DFT results

alpha-Al2O3 [R-3c], P on Al's site, charge -3, spin 1/2, about C1 symmetry by DD-PBE0 on HSE06 geometries (remark: this charge is never the stable one) => total aluminum spin population 0.06 electrons, total oxygen spin population 0.35 electrons, total phosphorus spin population 0.58 electrons
AlN, hydrogen–hydrogen complex (Hᵢ–Hᵢ), -1 charge state, S = 1/2, near-C3v symmetry by PBEsol on HSE06 geometries (remark: this charge is never the stable one) => total aluminum spin population 0.09 electrons, total hydrogen spin population 0.45 electrons, total nitrogen spin population 0.46 electrons